{"compound": "Ba4 Ga2 O7", "space_group": "P21/c, No. 14", "system": "Ba vacancy (V_Ba), at (0.25, 0.55, 0.79) on a 4e lattice site", "method": "r2SCAN with HSE06 band edges", "transition level above valence band (+2/+1) [eV]": 0.18, "transition level below conduction band (+2/+1) [eV]": 4.86, "transition level above valence band (-1/-2) [eV]": 1.39, "transition level below conduction band (-1/-2) [eV]": 3.66}
{"compound": "P14 Sr3", "space_group": "P21/c, No. 14", "system": "P-site S (S_P), at (0.43, 0.55, 0.82) on a 4e lattice site", "method": "r2SCAN with HSE06 band edges", "remark": "further charges may be stable", "unpaired electrons (charge +1)": 0.00, "unpaired electrons (charge 0)": 1, "unpaired electrons (charge -1)": 0.00}